r²SCAN gives the (1 1 1) surface plane of tetragonal GaCuTi2 (space group P4/mmm, no. 123) a surface energy of 1.8 J/m2. r²SCAN gives the (2 2 1) surface plane of triclinic Pd13Te2 (space group P-1, no. 2) a surface energy of 1.2 J/m2. r²SCAN predicts that the (2 1 1) surface plane of cubic Zn7Y16PbS32 (space group P-43m, no. 215) has a surface energy of 0.7 J/m2. r²SCAN gives the (0 0 1) surface plane of orthorhombic MnCaBa4Si8B4O28 (space group Fmm2, no. 42) (remark: may be polar) a surface energy of 1.2 J/m2. r2SCAN+rVV10 predicts that the (1 1 -1) surface plane of monoclinic InCd2AgS4 (space group Cm, no. 8) has a surface energy of 0.5 J/m2. r²SCAN predicts that the (2 1 1) surface plane of tetragonal Sc3Ge2 (space group P4/mbm, no. 127) has a surface energy of 1.3 J/m2. r²SCAN gives the (1 0 0) surface plane of cubic AlNi6Ge (space group Fm-3m, no. 225) a surface energy of 2.4 J/m2. r²SCAN gives the (11-20) surface of La3Pt2 (space group R-3) a surface energy of 0.8 J/m2. r²SCAN predicts that the (221) surface of Ta4GaSi (space group P4/mcc) has a surface energy of 2.8 J/m2. r²SCAN gives the (0 0 1) surface plane of triclinic Ni3Cu2Li5O10 (space group P-1, no. 2) a surface energy of 1.3 J/m2. r²SCAN predicts that the (0 0 1) surface plane of monoclinic Al3GaW3Ge2 (space group C2, no. 5) has a surface energy of 2.0 J/m2. r²SCAN predicts that the (1 -3 1) surface plane of triclinic SnZr15O32 (space group P1, no. 1) has a surface energy of 1.4 J/m2. LDA gives the (1 1 1) surface plane of Heusler AlPd2Sc a surface energy of 1.8 J/m2. r²SCAN gives the (2 1 0) surface plane of rock-salt VH a surface energy of 1.7 J/m2. r²SCAN gives the (1 3 0) surface plane of orthorhombic GaSr2N (space group Cmcm, no. 63) a surface energy of 0.5 J/m2. r²SCAN gives the (10-10) surface plane of hexagonal Fe3MnTi2 (space group P6_3/mmc, no. 194) a surface energy of 2.5 J/m2. r²SCAN predicts that the (001) surface of Sc2Hf2N3 (space group C2/m) has a surface energy of 1.8 J/m2. r²SCAN predicts that the (130) surface of Ni3(AsO4)2 (space group Cmce) has a surface energy of 1.2 J/m2. r2SCAN+rVV10 predicts that the (0001) surface plane of trigonal Ga2Mn2S5 (space group P-3m1, no. 164) has a surface energy of 0.1 J/m2. r²SCAN gives the (1 0 0) surface plane of cubic Ti2C a surface energy of 2.1 J/m2. r2SCAN+rVV10 gives the (1 0 0) surface plane of antiperovskite SnSc3C a surface energy of 1.5 J/m2. r²SCAN gives the (21-30) surface plane of hexagonal Ni7B3 (space group P6_3mc, no. 186) (nonmagnetic calculation) a surface energy of 2.6 J/m2. r²SCAN gives the (1 1 0) surface plane of tetragonal InZn2AgTe4 (space group I-42m, no. 121) a surface energy of 0.3 J/m2. r²SCAN predicts that the (10-10) surface plane of hexagonal SnIrEr (space group P-62m, no. 189) has a surface energy of 1.5 J/m2.